DFT results

According to HSE06 hybrid DFT, SrCa2Ga4 (space group Immm, orthorhombic) has a density of states within about 0.2 eV of the Fermi level of 0.434 states/eV per atom.
According to TM, D022 VAl3 (space group I4/mmm, tetragonal) has a density of states within about 0.2 eV of the Fermi level of 0.234 states/eV per atom and a mean Fermi velocity of 1.997 10⁵ m/s.
According to r²SCAN+rVV10, Mg4LaAg (space group P4/mmm, tetragonal) (remark: doubtful) has a density of states within about 0.2 eV of the Fermi level of 0.500 states/eV per atom.
At the AM05 level, LaNi2P2 (space group I4/mmm) shows a density of states within about 0.2 eV of the Fermi level of 0.365 states/eV per atom.